orthorhombic HgCd4S4Te (#44), under biaxial strain of -1% in the (001) plane by DD-r2SCANH+SOC → calculated lowest direct band-gap energy E_dir 1.149 eV
monoclinic Zn2CdS3 (#9) by HISS → calculated energy band gap 3.33 eV
tetragonal Cd4S2SeTe (#115) by PET-MAD-S 1.6 (machine-learned potential) → G_VRH 16.05 GPa, E_VRH 43.53 GPa, C11 77.56 GPa, C12 30.17 GPa, C13 44.02 GPa, C33 61.48 GPa
monoclinic Al2InP2Sb (#8) by r²SCAN (remark: doubtful) → average electron effective mass 0.35 m0